Computed values

crystal, space group, method, result
Cu3AsSe2S2, Cmm2, AM05, calculated energy band gap 0.00 eV
HfZrN2, I41/amd, SOGGA, N(E) within ~0.2 eV of E_F 0.293 states/eV per atom